Computed values

At the HSE06 level, BaCu4As2 (space group R-3m, no. 166) (-1.6% biaxial strain in the (0001) plane) shows a calculated band gap of 0.00 eV.
According to HSE06, YScGa2N4 (space group I-4m2, no. 119) has a lattice constant a of 4.656 Å, a lattice constant c of 8.441 Å, a density of 5.977 g/cm³ and a mean distance to the nearest neighbour of 2.050 Å.